First-principles data

* gas-phase DEA reaction CHF$_{2}$CF$_{2}$CH$_{2}$F + e⁻ → CHF$_{2}$CFCH$_{2}$F + F⁻, parent molecule: 1,1,2,2,3-pentafluoropropane: B2GP-PLYP-D3(BJ)//ωB97X-D3(BJ) (remark: not checked against measurements) 0 K thermochemical limit for the reaction 1.58 eV
* F-loss channel forming RhF(NH$_{2}$)⁻ in DEA to gaseous RhF$_{2}$(NH$_{2}$): CCSD(T)//ωB97X-D3(BJ) (remark: not checked against measurements; a ground state's spin is unsure) 0 K thermochemical limit for the reaction 1.38 eV
* Br atom loss from gaseous IrBr(CO) to form Ir(CO): B2GP-PLYP-D3(BJ)//ωB97X-D3(BJ) (remark: not checked against measurements) dissociation energy at 0 K 2.76 eV
* initial complex formed between AlH(CH$_{3}$)$_{2}$ and SiH$_{2}$ in the gas phase en route to the insertion product Al(SiH$_{3}$)(CH$_{3}$)$_{2}$, singlet state: ωB97X-D3(BJ) Al–H separation for the bond that undergoes scission in the reaction 1.58 Å, Mayer bond order (MBO) of the Al–H bond cleaved during the reaction 0.96, Al–Si separation for the bond created by the reaction 2.53 Å, Al-Si Mayer bond order (bond formed by the reaction) 0.44, Si–H separation for the bond created by the reaction 3.49 Å, Si-H Mayer bond order (bond formed by the reaction) 0.00